With DFT (PBE), we obtain for Fe4Co3Mn (Cmmm, no. 65) a volume per atom of 12 Å³/atom.

Calculations on NaMgAs (P4/nmm, no. 129) (-1.5% uniaxial strain along [100]) with r2SCAN meta-GGA yield a static dielectric constant of 15.

With GW (G₀W₀@PBEsol), we obtain for ordered Ge0.25Si0.75O2 (Immm, no. 71) (+1.5% biaxial strain in the (001) plane) a theoretical band gap of 6.2 eV.

With HSE06@PBE, we obtain for Cs2LiBiCl6 (P4/mmm, no. 123) a theoretical E_g^dir of 2.205 eV.